Within DFT (PBEsol), Pb2HgSeTe2 (Imm2, orthorhombic) is found to have a calculated band gap of 0.0 eV. Within hybrid DFT (HSE06), Ga4AlSb4As (I-4m2) is found to have an electron effective mass of 0.06 m_e. Within HSEsol+SOC, Hf2TaSe4Te2 (P3m1) (+0.5% uniaxial strain along [1-100]) is found to have a calculated band gap of 0.0 eV. Within DFT (r2SCAN), Sn4O2F2IBr (Cmm2, orthorhombic) (remark: doubtful: the cell and its end members may not have kept one structure) is found to have an energy of mixing from Sn2OFBr and Sn2OFI in the Cmme structure of 2.487 meV/atom. Within DFT (PBEsol), K2TiTeO6 (Fm-3m, cubic) (remark: doubtful) is found to have a hole mass (harmonic mean over directions) of 1.246 m_e. Within HSE06+D3(BJ), TaNb3S8 (R3m) is found to have a density of states within about 0.4 eV of the Fermi level of 0.442 states/eV per atom. Ti2TaSn (Fm-3m, cubic) was studied in MACE-MPA-0 (machine-learned potential), where its shear modulus (Hill average) equals 56.62 GPa, its Young's modulus (Hill average) equals 151.1 GPa, its elastic constant C11 equals 198.7 GPa, its elastic constant C12 equals 129.3 GPa, its elastic constant C44 equals 78.65 GPa and its Poisson's ratio (Hill average) equals 0.335. Ba3P2O2Se6 (P-3m1, trigonal) (+0.75% biaxial strain in the (0001) plane) was studied in DFT (PBEsol), where its calculated band gap equals 0.8 eV. Ba2GeS4 (P2_1/m, monoclinic) was studied in DFT (r2SCAN), where its lowest optical phonon at the zone centre (negative if imaginary) equals 49.36 cm⁻¹. Within hybrid DFT (HSE06), CdAgCu (I4mm) is found to have a calculated band gap of 0.0 eV. Within DFT (r2SCAN), LiZrRuAs (F-43m, cubic) is found to have a volume of 15 Å³/atom. Within DFT (LDA), TiCr2 (Fd-3m, cubic) (remark: without LO-TO splitting) is found to have a highest zone-center phonon of 443 cm-1.